First-principles data

[r2SCAN] Pb2ZnTeO6 [R-3] (remark: without LO-TO splitting): highest zone-center phonon = 711 cm⁻¹
[r2SCAN] NbSbO₄ [Cc] (remark: without LO-TO splitting): highest zone-center phonon = 897 cm⁻¹
[r2SCAN+D4] HgTi(BO₃)₂ [R3̄] (remark: without LO-TO splitting): highest zone-center phonon = 1216 cm⁻¹
[r2SCAN] LaSiAsO₆ [P312] (remark: without LO-TO splitting): highest zone-center phonon = 781 cm⁻¹